With DFT (r2SCAN), we obtain for Ni₂CoTaO₆ (space group R3) a net moment of 0.40 μB/atom.